DFT results

Crystal	Space group	Functional	Average volume per atom [A^3/atom]
Ag2Mo3O9(SeO3)	P2_1/c	r2SCAN	14.0